Computed values

Calculations on the Au_Si defect in 4H-SiC (4H polytype, charge 0, spin 3/2, on the hexagonal site of Si, about C3v symmetry, nucleus: C with 4 Si at 1.87 to 1.89 Å, 4.8 Å from the atom with the most spin, mean of 3 alike) with DFT-HSE06 yield an isotropic HFCC for ¹³C of 4.00 MHz, a dipolar part of the ¹³C hyperfine interaction, (A∥ − A_iso)/2 of 1.00 MHz, an atomic spin population (Voronoi partitioning) of 0.026 electrons, a s-orbital spin population in the atom's PAW sphere of 0.002 electrons and a site-projected net spin of p character (PAW sphere) of 0.014 electrons. With DFT-HSE06, we obtain for the Mg_C-Si_C complex in cubic diamond (C) (charge +1, spin 1/2, about Cs symmetry, nucleus: C with 3 C at 1.52 to 1.54 Å and 1 Si at 1.82 Å, 3.0 Å from the atom with the most spin, mean of 2 alike) (remark: probably depends on the cell's size) an isotropic HFCC for ¹³C of 2.39 MHz, a dipolar part of the ¹³C hyperfine interaction, (A∥ − A_iso)/2 of 2.77 MHz, an atomic spin population (Voronoi partitioning) of 0.020 electrons and a site-projected net spin of p character (PAW sphere) of 0.014 electrons.